According to DFT (PBEsol), zirconium titanium palladium silicide (ZrTiPd2Si2) (No. 160) has a wavenumber of the lowest-lying optical phonon at the Brillouin zone centre (negative if imaginary) of 100.4 cm^-1.